With PET-OMAD-S (machine-learned potential), we obtain for magnesium dichloride (MgCl2) (Pnnm, #58) (remark: without LO-TO splitting) a top zone-centre optical mode of 314 cm-1. With PET-OMat-S (machine-learned potential), we obtain for GeNiPt3Si3 (Pm, #6) (remark: without LO-TO splitting) a top zone-centre optical mode of 415 cm-1. Calculations on Li2ClI (R-3m) (-3.6% biaxial strain in the (10-10) plane) with DFT (LDA) (remark: without LO-TO splitting) yield a top zone-centre optical mode of 373 cm-1. With DFT-PBEsol, we obtain for Al4PSb3 (P-43m, #215) (-2% biaxial strain in the (001) plane) (remark: without LO-TO splitting) a top zone-centre optical mode of 376 cm-1. Calculations on B2 ruthenium aluminide (-0.8% uniaxial strain along [001]) with PET-MAD-S 1.6 (machine-learned potential) (remark: without LO-TO splitting) yield a top zone-centre optical mode of 323 cm-1. Calculations on NbO (Pm-3m) (-1% biaxial strain in the (001) plane) with DFT-PBE (remark: without LO-TO splitting) yield a top zone-centre optical mode of 528 cm-1. Calculations on LaZn2 (P6/mmm, #191) (+1.5% shear strain between [1-100] and [0001]) with PET-OMat-S (machine-learned potential) (remark: without LO-TO splitting) yield a top zone-centre optical mode of 160 cm-1. Calculations on C4Ge3Si6Sn (R3m, #160) with MACE-MPA-0 (machine-learned potential) (remark: without LO-TO splitting) yield a top zone-centre optical mode of 803 cm-1. Calculations on MoO8Ti2Zr (C222, #21) with PET-OMat-S (machine-learned potential) (remark: without LO-TO splitting) yield a top zone-centre optical mode of 758 cm-1. With DFT-PBEsol, we obtain for CrMoN2 (P-3m1) (remark: without LO-TO splitting) a top zone-centre optical mode of 651 cm-1. With SevenNet-0 (machine-learned potential), we obtain for Ba2NbO6Ti (P4/mmm, #123) (remark: without LO-TO splitting) a top zone-centre optical mode of 461 cm-1. With DFT-PBEsol, we obtain for C3NbTa2 (P-3m1, #164) (remark: without LO-TO splitting) a top zone-centre optical mode of 672 cm-1.